compound	space group	case	functional	result
TaW<sub>2</sub>	-	(001)-oriented film, ~14 Å slab cut parallel to {110} of the cubic parent structure, with Re occupying the outermost W sites	DFT (PBEsol)	mean distance to the nearest neighbour 2.661 Å; height between the outermost atoms 11.00 Å; distance from a replaced site to the nearest atom of the rest of the film 2.635 Å
MgZnO2	P3m1	(11-20) surface, 8.2 Å film	DFT (PBEsol)	mean distance to the nearest neighbour 1.924 Å; distance between the film's outermost nuclei 6.579 Å; shortest distance between two atoms 1.868 Å
Ti2GaAs3	P-6m2	(11-20) surface, 3.6 Å film	DFT (PBE)	mean distance to the nearest neighbour 2.552 Å; distance between the film's outermost nuclei 2.360 Å; shortest distance between two atoms 2.496 Å
(010)-oriented Ag<sub>2</sub>InSn surface	P2<sub>1</sub>/m	7.4 Å thin film	DFT (PBEsol)	mean distance to the nearest neighbour 2.847 Å; distance between the film's outermost nuclei 5.189 Å; shortest distance between two atoms 2.781 Å
(10-10)-oriented InScS<sub>3</sub> surface	P6<sub>3</sub>/mmc	7.2 Å thin film	DFT (PBE)	mean distance to the nearest neighbour 2.485 Å; distance between the film's outermost nuclei 5.773 Å; shortest distance between two atoms 2.381 Å
(110)-oriented L10 NiCu surface	-	5.2 Å thin film	DFT (PBEsol)	mean distance to the nearest neighbour 2.440 Å; distance between the film's outermost nuclei 3.496 Å; shortest distance between two atoms 2.420 Å
ZrB<sub>2</sub>	-	(11-20)-oriented film, ~9 Å thick, outermost Zr replaced by Nb	DFT (LDA)	mean distance to the nearest neighbour 1.999 Å; height between the outermost atoms 7.715 Å; distance from a replaced site to the nearest atom of the rest of the film 2.432 Å
(100)-oriented K<sub>2</sub>MgCl<sub>4</sub> surface	I4/mmm	9.8 Å thin film	DFT (PBEsol)	mean distance to the nearest neighbour 2.629 Å; distance between the film's outermost nuclei 7.787 Å; shortest distance between two atoms 2.422 Å
(001)-oriented Ni<sub>3</sub>Zn<sub>2</sub>Sn<sub>2</sub> surface	C2/m	9.4 Å thin film	DFT (PBEsol)	mean distance to the nearest neighbour 2.444 Å; distance between the film's outermost nuclei 7.824 Å; shortest distance between two atoms 2.342 Å
(110)-oriented LiAg<sub>2</sub>Ga surface	Fm-3m	9.0 Å thin film	DFT (PBE)	mean distance to the nearest neighbour 2.721 Å; distance between the film's outermost nuclei 7.134 Å; shortest distance between two atoms 2.695 Å
(10-11)-oriented hexagonal GeSb<sub>2</sub>Te<sub>4</sub> surface	R-3m	3.7 Å thin film	DFT (PBE)	mean distance to the nearest neighbour 2.917 Å; distance between the film's outermost nuclei 3.915 Å; shortest distance between two atoms 2.878 Å
MgSnCTe	R3m	(11-20) surface, 5.8 Å film	DFT (PBE)	mean distance to the nearest neighbour 2.159 Å; distance between the film's outermost nuclei 5.552 Å; shortest distance between two atoms 1.360 Å